Ta4WTi2C7 in Cm by GGA-PBE (remark: doubtful: the average over energy may be far from the value at the Fermi level itself, and can even change the other way) -> electronic DOS in a window of about ±0.4 eV centered on the Fermi energy 0.323 states/eV per atom
monoclinic ZrWSe4 in Pc by GFN1-xTB (tight binding) (remark: doubtful: it relaxed to a cell whose proportions differ from the given one's by over 8%) -> electronic DOS in a window of about ±0.4 eV centered on the Fermi energy 0.866 states/eV per atom, VRH shear modulus G 30.02 GPa, VRH-averaged elastic modulus E 75.11 GPa, Voigt-Reuss-Hill Poisson ratio ν_VRH 0.251, longitudinal sound velocity vl (polycrystalline) 3.433 km s⁻¹, polycrystalline shear wave velocity 1.979 km s⁻¹
orthorhombic HfNb7C2N6 in Pmm2, biaxially strained by -3.6% in the (100) plane by r²SCAN -> electronic DOS in a window of about ±0.4 eV centered on the Fermi energy 0.398 states/eV per atom, strain energy 74.91 meV/atom, mean in-plane normal stress in the tension-positive convention -32.16 GPa
orthorhombic FePtAuNi in Pmmm, at a pressure of 8 GPa by WC -> electronic DOS in a window of about ±0.4 eV centered on the Fermi energy 0.930 states/eV per atom, highest spin moment of any atom 3.082 μB
Pt4GeSi3 in Pmc21 by GGA-PBE -> electronic DOS in a window of about ±0.4 eV centered on the Fermi energy 0.249 states/eV per atom
orthorhombic NbW2MoS8 in Pmm2 by GGA-PBEsol -> electronic DOS in a window of about ±0.4 eV centered on the Fermi energy 0.229 states/eV per atom
hexagonal TiNb5N6 in P-6m2 by GGA-PBEsol -> electronic DOS in a window of about ±0.4 eV centered on the Fermi energy 0.279 states/eV per atom
orthorhombic WMo2VS8 in Pmm2 by PBE+D3(BJ) -> electronic DOS in a window of about ±0.4 eV centered on the Fermi energy 0.245 states/eV per atom
monoclinic CoNi3Si8 in C2/m by GGA-PBE -> electronic DOS in a window of about ±0.4 eV centered on the Fermi energy 0.193 states/eV per atom
orthorhombic MgFeO2 in Pmmm, biaxially strained by +1% in the (001) plane by DFT-LDA (remark: doubtful) -> electronic DOS in a window of about ±0.4 eV centered on the Fermi energy 0.701 states/eV per atom
orthorhombic ScB5P6 in Amm2 by r2SCAN+D3(BJ) -> electronic DOS in a window of about ±0.4 eV centered on the Fermi energy 0.188 states/eV per atom
orthorhombic HfNb3O8 in Immm by r²SCAN -> electronic DOS in a window of about ±0.4 eV centered on the Fermi energy 0.425 states/eV per atom
monoclinic HfTi2TaSi8 in Pm, at a pressure of 8 GPa by DFT-LDA -> electronic DOS in a window of about ±0.4 eV centered on the Fermi energy 0.352 states/eV per atom
trigonal TiTaAlC in P-3m1, ordering with P-3m1 symmetry, 17% of pairs unlike by RPBE -> electronic DOS in a window of about ±0.4 eV centered on the Fermi energy 0.340 states/eV per atom
monoclinic Hf2TaNi2Si3 in Cm, biaxially strained by -2.4% in the (001) plane by GGA-PBEsol -> electronic DOS in a window of about ±0.4 eV centered on the Fermi energy 0.426 states/eV per atom, mean in-plane normal stress in the tension-positive convention -9.191 GPa
polydymite (trinickel tetrasulfide) by rev-vdW-DF2 -> electronic DOS in a window of about ±0.4 eV centered on the Fermi energy 0.631 states/eV per atom